Task: estimate the optB88-vdW//rev-vdW-DF2 result for the bond-breaking step MoOI2* → MoOI* + I* on oxygen-precovered molybdenum (110), 10.7 O nm⁻² (lateral cell area: 1.12 nm²) (remark: the same calculation in rev-vdW-DF2 missed its lab check on clean surfaces' barriers; the layer rearranges into a higher form than its reference, and a lower one may exist; the layer has a lower arrangement that the search missed; the barrier may be too high, as the path starts above the reactants' lowest state; no saddle, and the path may rise further).
Answer: maximum energy along the proposed path relative to the separately adsorbed products 2.35 eV